Ca$_{5}$Ni$_{3}$ in I4/mcm, #140 by r2SCAN meta-GGA -> modulus of elasticity in shear 17 GPa, Young's modulus E 44 GPa
Ge3Se4 in P212121 by r²SCAN+rVV10 -> modulus of elasticity in shear 14 GPa, Young's modulus E 33 GPa
CuCo2S4 in Fd-3m by r²SCAN+rVV10 -> modulus of elasticity in shear 49 GPa, Young's modulus E 130 GPa
rock-salt titanium carbide by GGA-PBEsol -> modulus of elasticity in shear 190 GPa, Young's modulus E 461 GPa [measured: shear modulus 183 GPa (polycrystal, 298 K), Young's modulus 462 GPa (298 K)]
Ba3CrO6 in Cmc21 by r2SCAN meta-GGA -> modulus of elasticity in shear 16 GPa, Young's modulus E 41 GPa
Cr$_{9}$FeB$_{6}$ in I4/m, #87 by r2SCAN meta-GGA -> modulus of elasticity in shear 198.9 GPa, Young's modulus E 467 GPa
hexagonal β-copper(I) thiocyanate by r2SCAN meta-GGA -> modulus of elasticity in shear 16 GPa, Young's modulus E 45 GPa
sulvanite-type copper tantalum telluride by r²SCAN+rVV10 -> modulus of elasticity in shear 25 GPa, Young's modulus E 62 GPa
AgCd$_{2}$AlTe$_{4}$ in I$\bar{4}$2m, #121 by r²SCAN+rVV10 -> modulus of elasticity in shear 15 GPa, Young's modulus E 41 GPa
Sr$_{2}$CaO$_{3}$ in Fddd, #70 by r2SCAN meta-GGA -> modulus of elasticity in shear 65 GPa, Young's modulus E 159 GPa
Zr6ZnSn in Fm-3m by r2SCAN meta-GGA -> modulus of elasticity in shear 55 GPa, Young's modulus E 139 GPa
vanadium dihydride (VH$_{2}$) in I4/mmm, #139 by r2SCAN meta-GGA -> modulus of elasticity in shear 65 GPa, Young's modulus E 166 GPa
cobalt(II) telluride (CoTe) in P6$_{3}$/mmc, #194 by r2SCAN meta-GGA -> modulus of elasticity in shear 45 GPa, Young's modulus E 114 GPa
Mg$_{2}$BiN in R$\bar{3}$m, #166 by r²SCAN+rVV10 -> modulus of elasticity in shear 40 GPa, Young's modulus E 102 GPa
ErCr$_{4}$Al$_{8}$ in I4/mmm, #139 by r2SCAN meta-GGA -> modulus of elasticity in shear 87 GPa, Young's modulus E 202 GPa
KYO$_{2}$ in R$\bar{3}$m, #166 by r2SCAN meta-GGA -> modulus of elasticity in shear 55 GPa, Young's modulus E 137 GPa
ZnInAsSe in R3m, #160 by r²SCAN+rVV10 -> modulus of elasticity in shear 28 GPa, Young's modulus E 72 GPa
Mn$_{2}$VGe in I4/mmm, #139 by r2SCAN meta-GGA -> modulus of elasticity in shear 65 GPa, Young's modulus E 155 GPa
PaMnSi in Pnma by r2SCAN meta-GGA -> modulus of elasticity in shear 66 GPa, Young's modulus E 163 GPa
Ba4AsS2 in Cmcm, no spin by r2SCAN meta-GGA -> modulus of elasticity in shear 16 GPa, Young's modulus E 41.3 GPa
gamma-trititanium pentoxide by r²SCAN+U -> modulus of elasticity in shear 87 GPa, Young's modulus E 227 GPa
Ca$_{2}$TaMoO$_{6}$ in P2$_{1}$/m, #11 by r²SCAN+U -> modulus of elasticity in shear 87 GPa, Young's modulus E 223 GPa
V3GaC2 in P63/mmc by r2SCAN meta-GGA -> modulus of elasticity in shear 152 GPa, Young's modulus E 370 GPa
Hf4BN2 in R-3m by r2SCAN meta-GGA -> modulus of elasticity in shear 134 GPa, Young's modulus E 329 GPa